Simulation summary

[PET-OMat-S (machine-learned potential)] SrPtH4 (Immm): GH = 13.94 GPa, E_Hill = 37.23 GPa, Poisson's ratio from the Hill-averaged bulk and shear moduli = 0.336, longitudinal sound velocity vl (polycrystalline) = 2.983 km s⁻¹, vt (polycrystal) = 1.484 km s⁻¹, elastic Debye temperature θD = 213.4 K
[EAM (force field)] PtCu15 (P-6m2): elastic stiffness coefficient c44 = 31.86 GPa, Poisson's ratio from the Hill-averaged bulk and shear moduli = 0.328, longitudinal sound velocity vl (polycrystalline) = 4.283 km s⁻¹, vt (polycrystal) = 2.168 km s⁻¹, elastic Debye temperature θD = 316.9 K
[rVV10] CoSbSe₄ (C2/m, No. 12): mean distance d_avg of the 6 nearest atoms from the Co site = 2.455 Å
[r2SCAN meta-GGA] calcium tin selenide CaSn₄Se₅ (R3̄m, No. 166): atomic volume = 27 Å³/atom
[DFT (PBEsol)] tantalum nitride TaN (P6₃mc, No. 186) (remark: doubtful): average Fermi velocity = 3.073 10⁵ m/s
[DFT (PBEsol)] intermetallic MnFeNi₄ (Pmmm, No. 47): mean density of states in a window of roughly ±0.2 eV centred on EF = 1.289 states/eV per atom, spin polarization near EF = 15.67 %, max. atomic spin moment ms = 2.591 μ_B
[r2SCAN+D4] C14H16Cl2N2O6 (P-1), -2.4% biaxial strain in the (100) plane (remark: doubtful): me* = 7.02 m₀
[HSE06 hybrid DFT] Hf₄PbC₂Se (P6̄m2, No. 187): mean density of states in a window of roughly ±0.2 eV centred on EF = 0.268 states/eV per atom
[rVV10] P₄SO₆ (P2₁/c, No. 14), external pressure of 3 GPa: calculated minimum direct energy gap = 2.907 eV
[HSE06 hybrid DFT] AuAlSiSe₄ (I4̄, No. 82): me* = 0.19 m₀
[PET-OMat-S (machine-learned potential)] zirconium vanadium gallium carbide Zr₃VGa₂C₂ (P3̄m1, No. 164): atomic volume = 16 Å³/atom
[r2SCAN meta-GGA] W₂Fe₆SiGe₃ (I4mm, No. 107), biaxially strained by +2.4% in the (001) plane, cell otherwise fixed: mean density of states in a window of roughly ±0.4 eV centred on EF = 0.572 states/eV per atom, energy relative to the unstrained structure = 23.13 meV/atom, average in-plane stress (tensile positive) = 12.54 GPa
[DFT-LDA] intermetallic Zr₃ZnIn₂ (P4/mmm, No. 123): mean density of states in a window of roughly ±0.2 eV centred on EF = 0.699 states/eV per atom
[PET-OMat-S (machine-learned potential)] Co4Pd4PtCu4 (I4/m): min. optical phonon freq. at Γ (imag. as negative) = 86.75 cm^-1
[r2SCAN+D3(BJ)] In₄SeS₃ (Cm, No. 8) (remark: doubtful: it includes the strain energy of another functional's geometry): E_f = -0.7 eV atom⁻¹
[DFT (PBEsol)] TiNbNi2Cu (Ama2): atomic volume = 13 Å³/atom
[PET-MAD-S 1.6+D3(BJ) (machine-learned potential)] GaAl₃SbPAs₂ (Imm2, No. 44), Imm2-ordered, unlike-pair fraction 50%: energy relative to the Amm2 ordering = 19.02 meV/atom
[HSE03] S (P21/c), -3.6% biaxial strain in the (100) plane, other dimensions held: calculated electronic band gap = 2.9 eV; vs measured: unstrained S (Fddd): band gap = 2.65 eV (direct)
[HISS] intermetallic Ta₅VRhNi (P1, No. 1), P1-ordered, unlike-pair fraction 58%: mean density of states in a window of roughly ±0.4 eV centred on EF = 0.558 states/eV per atom
[r2SCAN meta-GGA] NbWCoCu (Pmm2): crystallographic density Dx = 12.12 g/cm³, mean nearest-neighbour (NN) spacing = 2.617 Å, lattice parameter a = 2.681 Å, b-axis lattice constant = 4.362 Å, unit-cell parameter c = 4.679 Å, mean distance d_avg of the 12 nearest atoms from the Co site = 2.676 Å
[SevenNet-l3i5 (machine-learned potential)] intermetallic Ti₃Co₄ (I4/mmm, No. 139) (remark: doubtful: it relaxed to a cell whose proportions differ from the given one's by over 8%): min. optical phonon freq. at Γ (imag. as negative) = 106.3 cm^-1
[PET-OMat-S (machine-learned potential)] NbHfCN (R3m, No. 160): atomic volume = 12 Å³/atom
[rev-vdW-DF2] intermetallic W₂MoCo₃ (Pmm2, No. 25): mean density of states in a window of roughly ±0.2 eV centred on EF = 1.164 states/eV per atom
[HSE06 hybrid DFT] nickel tantalum chloride NiTa₂Cl₁₂ (P1̄, No. 2), -2.4% uniaxial strain parallel to [100] (remark: doubtful): me* = 2.76 m₀